Formula & Symmetry & Case & Functional & Remark & Result \\
\hline
Ru2InPb3 & Fmmm, no. 69 & - & DFT (PBEsol) & doubtful: the cell and its end members may not have kept one structure & RuIn2–RuPb2 mixing energy (P4/mmm endmembers as reference) 15.11 meV atom⁻¹ \\
Mg2HfZn3 & - & (101) film, about 12 Å thick ({310} on the underlying cubic axes), with Ca for the outermost Mg & hybrid DFT (HSE06) & - & DOS within ~0.2 eV of EF 0.433 states/eV per atom \\
NaIrS2 & P-3m1 & (11-20) surface, 3.6 Å film & hybrid DFT (HSE06) & doubtful: it includes the strain energy of another functional's geometry & specific surface energy 1.06 J m-2 \\
Ti2Cr2C3N & R-3m, no. 166 & neutral C vacancy (next to 6 Cr), 32-atom simulation cell & HSEsol & - & total spin moment per cell 15.5 μB; max. atomic spin moment ms 2.136 μB \\
La2Rh4AuAs3 & P-4m2 & neutral Rh vacancy (site 3 of 3), 30-atom cell & DFT (r2SCAN) & - & mean outward relaxation of the nearest neighbours around the defect -0.212 Å; greatest distance moved by any host atom 0.707 Å \\
KNa2BO3 & Pmmn, no. 59 & Sr atom occupying a Na lattice site, substituted fraction x = 1/8 & hybrid DFT (HSE06) & doubtful & total spin moment per cell 0.250 μB; max. atomic spin moment ms 0.012 μB \\
SrPt2CuSi2 & P-3m1 & (10-10) surface, 7.2 Å film & HSEsol & - & DOS within ~0.2 eV of EF 0.393 states/eV per atom \\
Ti2Pd2GaSb(110) & I-42d, no. 122 & film thickness 6.4 Å & DFT-LDA & - & electron work function 4.15 eV \\
La2Sc(10-10) & R32, no. 155 & film thickness 3.6 Å & PET-OMat-S (machine-learned potential) & - & specific surface energy 0.90 J m-2 \\
Sr3Si5 & P31m, no. 157 & - & TASK & - & DOS within ~0.4 eV of EF 0.223 states/eV per atom \\
ZnP2O4H4 & Pmma, no. 51 & Cl atom occupying an O lattice site (2-fold site), substituted fraction x = 1/16 & rVV10 & - & substitution energy 4.19 eV \\
Ni9In2Sn & P4/mmm, no. 123 & Zn atom occupying a Ni lattice site (site 1 of 4), substituted fraction x = 1/36 & MACE-MPA-0 (machine-learned potential) & - & substitution energy 0.12 eV \\